Task: estimate the HSE06 hybrid DFT result for Li3Ni2SbO6 (space group C2/m).
Answer: electronic dielectric constant 3.63, refractive index 1.91, birefringence Δn 0.191, below-gap reflectance 0.097 and electronic polarisability 12.5 Å³ per formula unit